Computed values

DFT (PBEsol) predicts that Zn-site Ni (Ni_{Zn}) in chalcopyrite As2GeZn (#122) (Ni doping level: 10%) (remark: doubtful) has a net μ_spin per cell of 0.260 μB and a maximum atom-resolved spin moment of 0.094 μB.
DFT (PBEsol) predicts that Ga-site Al (Al_{Ga}) (12-fold site) in Ga5MnZr (#123) (1 out of 20) (remark: doubtful) has a net μ_spin per cell of 4.28 μB and a maximum atom-resolved spin moment of 1.184 μB.
DFT-LDA gives P substituting for Se (site 2 of 2) in ZnIn2S2Se2 (P1) (1 in 10) a net μ_spin per cell of 1 μB and a maximum atom-resolved spin moment of 0.747 μB.
HSE06 hybrid DFT predicts that Fe-site Ga (Ga_{Fe}) in FeIrO4 (#109) (1 out of 4) has a net μ_spin per cell of 1 μB and a maximum atom-resolved spin moment of 2.264 μB.